Ag7In (Fm-3m, #225)
functional: PET-MAD-S 1.6 (machine-learned potential)
lowest optical phonon at the zone centre (negative if imaginary): 65.39 cm⁻¹

NbAgAu (P63/mmc, #194)
functional: DFT (r2SCAN)
lowest optical phonon at the zone centre (negative if imaginary): 57.52 cm⁻¹

TaZn6Al (P4/mmm)
functional: DFT (PBEsol)
lowest optical phonon at the zone centre (negative if imaginary): 86.07 cm⁻¹
resistivity from phonons at 300 K (in the basal plane): 17.78 μΩ cm
resistivity from phonons at 300 K (along c): 22.14 μΩ cm
electron-phonon coupling constant λ: 0.397
electrons' mean free path at 300 K: 8.784 nm

Sn4Ge7Si (P3m1, #156), biaxially strained by -1% in the (0001) plane
functional: DFT (PBEsol)
lowest optical phonon at the zone centre (negative if imaginary): 25.48 cm⁻¹

In2GaBi3 (I-4m2, #119)
functional: DFT (PBEsol)
remark: metallic, and in good metals electrons carry most of the heat; the lattice part leaves out scattering by electrons, so may be too high
lowest optical phonon at the zone centre (negative if imaginary): 22.91 cm⁻¹
mean lattice thermal conductivity at 300 K: 3.043 W/(m K)
lattice thermal conductivity across the c axis at 300 K: 3.277 W/(m K)
lattice thermal conductivity along the c axis at 300 K: 2.575 W/(m K)
mean lattice thermal conductivity at 300 K with a single isotope of each element: 3.047 W/(m K)

fluorite-type iron disilicide, biaxially strained by +2.4% in the (001) plane
functional: WC
lowest optical phonon at the zone centre (negative if imaginary): 283.1 cm⁻¹

In2TeS4 (C2/m, #12)
functional: r2SCAN+D3(BJ)
lowest optical phonon at the zone centre (negative if imaginary): -62.94 cm⁻¹

BeCd2Zn3Te6 (P3m1)
functional: PET-OMat-S (machine-learned potential)
lowest optical phonon at the zone centre (negative if imaginary): 21.29 cm⁻¹

MgSiO3 (Ibam), +2.25% shear strain between [001] and [010]
functional: DFT (PBEsol)
lowest optical phonon at the zone centre (negative if imaginary): 15.44 cm⁻¹

NiZnTe (P4/nmm, #129)
functional: DFT (PBEsol)
lowest optical phonon at the zone centre (negative if imaginary): 12.70 cm⁻¹

Ti3Cd2 (R-3m, #166)
functional: DFT (PBEsol)
lowest optical phonon at the zone centre (negative if imaginary): 99.36 cm⁻¹

MgAg2SiTe4 (I-4, #82)
functional: DFT (PBEsol)
lowest optical phonon at the zone centre (negative if imaginary): 26.33 cm⁻¹

CsCdSb (P4/nmm, #129), using the CsCdAs cell parameters
functional: DFT (PBEsol)
lowest optical phonon at the zone centre (negative if imaginary): 31.84 cm⁻¹

InCuS2 (P3m1, #156), using the YCuS2 cell parameters
functional: SevenNet-0+D3(BJ) (machine-learned potential)
lowest optical phonon at the zone centre (negative if imaginary): 51.13 cm⁻¹

Pb2CrO4 (I4/mmm), on the lattice of Ba2CrO4
functional: DFT (r2SCAN)
lowest optical phonon at the zone centre (negative if imaginary): -123.3 cm⁻¹

CaMgAu2 (P4/mmm)
functional: hybrid DFT (HSE06)
lowest optical phonon at the zone centre (negative if imaginary): 58.30 cm⁻¹

Al5N2As3 (I-4m2)
functional: DFT (PBEsol)
lowest optical phonon at the zone centre (negative if imaginary): 66.62 cm⁻¹

HfRuSn (F-43m, #216)
functional: PET-OMat-S (machine-learned potential)
lowest optical phonon at the zone centre (negative if imaginary): 124.2 cm⁻¹

Ga4Al2P3As3 (P-4m2, #115), uniaxial strain ∥ [100]: +1.5%
functional: DFT (PBEsol)
lowest optical phonon at the zone centre (negative if imaginary): 57.17 cm⁻¹

Mg2Zn2S3Se (Pm, #6)
functional: DFT (PBEsol)
lowest optical phonon at the zone centre (negative if imaginary): 62.58 cm⁻¹
mean electronic relative permittivity: 5.256
long-wavelength refractive index (mean over directions): 2.293

NbAu2 (I4/mmm, #139)
functional: MACE-MPA-0 (machine-learned potential)
lowest optical phonon at the zone centre (negative if imaginary): 118.2 cm⁻¹

MgHgBeS3 (Imm2, #44)
functional: DFT (PBEsol)
lowest optical phonon at the zone centre (negative if imaginary): 37.57 cm⁻¹
mean electronic relative permittivity: 6.086
long-wavelength refractive index (mean over directions): 2.467

Hf2SnN (R-3m, #166), using the Ti2SnN cell parameters
functional: hybrid DFT (HSE06)
lowest optical phonon at the zone centre (negative if imaginary): 123.1 cm⁻¹

Rb2PdF5 (P4/mmm)
functional: hybrid DFT (HSE06)
lowest optical phonon at the zone centre (negative if imaginary): 46.53 cm⁻¹